DFT (LDA) run on CaHf4S8 (R-3m), W substituting for Hf (site 1 of 2), 1 in 8 finished: mean density of states in a window of roughly ±0.4 eV centred on E_F = 0.313 states/eV per atom
DFT-PBEsol run on Ca2NiZn7 (C222, orthorhombic) (remark: doubtful) finished: mean density of states in a window of roughly ±0.4 eV centred on E_F = 0.450 states/eV per atom
DFT-r2SCAN run on ZrCu4Al (F-43m) finished: mean density of states in a window of roughly ±0.4 eV centred on E_F = 0.535 states/eV per atom
DFT-HSE06 run on PtAg8 (I4/mmm), Li substituting for Ag (next to 10 Ag and 2 Pt), 1 in 24 finished: mean density of states in a window of roughly ±0.4 eV centred on E_F = 0.190 states/eV per atom
HSE12s run on TaCoSi (Pnma, orthorhombic), Ge-on-Si substitution (Ge_Si), substitution level 1/8 finished: mean density of states in a window of roughly ±0.4 eV centred on E_F = 0.208 states/eV per atom
DFT-PBEsol run on Ti2MoAlC2 (P63mc, hexagonal), neutral Ti-on-Al antisite (Ti_Al), 48 atoms/cell finished: mean density of states in a window of roughly ±0.4 eV centred on E_F = 0.405 states/eV per atom
DFT (LDA) run on TiNiAl5 (P4/mmm), Pt substituting for Ni, 1 in 4 finished: mean density of states in a window of roughly ±0.4 eV centred on E_F = 0.495 states/eV per atom
DFT (LDA) run on Zr4O (Pm-3m, cubic) finished: mean density of states in a window of roughly ±0.4 eV centred on E_F = 0.866 states/eV per atom
vdW-DF run on ZrIr2Pt (P4/mmm) finished: mean density of states in a window of roughly ±0.4 eV centred on E_F = 0.568 states/eV per atom
DFT-PBEsol run on Fe2RhPd9 (P4/mmm), neutral Pd-on-Rh antisite, 48-atom cell finished: mean density of states in a window of roughly ±0.4 eV centred on E_F = 1.170 states/eV per atom, spin polarization around the Fermi energy = -22.85 %, net spin magnetisation per cell = 39.46 μB, maximum spin magnetic moment on a single atom = 3.328 μB
DFT-PBEsol run on Sc2Ag3Ga2 (C2/m), Si substituting for Ga, 1 in 8 finished: mean density of states in a window of roughly ±0.4 eV centred on E_F = 0.528 states/eV per atom
r2SCAN+rVV10 run on MoTiTe4 (P-6m2) finished: mean density of states in a window of roughly ±0.4 eV centred on E_F = 0.307 states/eV per atom
DFT-PBEsol run on MnFe3Pt2Al6 (I4mm, tetragonal) finished: mean density of states in a window of roughly ±0.4 eV centred on E_F = 0.673 states/eV per atom, spin polarization around the Fermi energy = -40.85 %, maximum spin magnetic moment on a single atom = 1.624 μB, mixing energy relative to Fe2PtAl3 and Mn2PtAl3 in the P4/mmm structure = 5.330 meV per atom
DFT-r2SCAN run on La2FeZnC (P4/mmm, tetragonal) finished: mean density of states in a window of roughly ±0.4 eV centred on E_F = 0.605 states/eV per atom
DFT-HSE06 run on Ti6PdAu (Pm-3, cubic) finished: mean density of states in a window of roughly ±0.4 eV centred on E_F = 0.804 states/eV per atom
DFT (LDA) run on PtPd3Te8 (P-3m1, trigonal) finished: mean density of states in a window of roughly ±0.4 eV centred on E_F = 0.460 states/eV per atom
DFT-HSE06 run on Sn2Ge5 (P-1, triclinic), Sb-on-Ge substitution (Sb_Ge) (site 2 of 5), substitution level 1/20 finished: mean density of states in a window of roughly ±0.4 eV centred on E_F = 0.149 states/eV per atom
DFT-PBEsol run on MoSi2-type Ti2Pd (I4/mmm), Bi substituting for Ti, 25% Bi finished: mean density of states in a window of roughly ±0.4 eV centred on E_F = 0.978 states/eV per atom
DFT-r2SCAN run on BaPdZnSb2 (Cmme), P substituting for Sb (4-fold site), 1 in 12 finished: mean density of states in a window of roughly ±0.4 eV centred on E_F = 0.278 states/eV per atom
vdW-DF2 run on Ba2RuRhGe2 (P-4m2) finished: mean density of states in a window of roughly ±0.4 eV centred on E_F = 0.582 states/eV per atom
DFT-PBEsol run on Rh4Cu2B3 (Amm2) finished: mean density of states in a window of roughly ±0.4 eV centred on E_F = 0.318 states/eV per atom
r2SCAN+rVV10 run on Fe2ZnAl (P4/mmm), neutral Zn-on-Al antisite, 32-atom cell finished: mean density of states in a window of roughly ±0.4 eV centred on E_F = 0.528 states/eV per atom, spin polarization around the Fermi energy = -38.41 %, net spin magnetisation per cell = 38.61 μB, maximum spin magnetic moment on a single atom = 2.646 μB
r2SCAN-L run on PtIn2 (Fm-3m, cubic) finished: mean density of states in a window of roughly ±0.4 eV centred on E_F = 0.415 states/eV per atom
vdW-DF2 run on inverse perovskite La3InO finished: mean density of states in a window of roughly ±0.4 eV centred on E_F = 0.757 states/eV per atom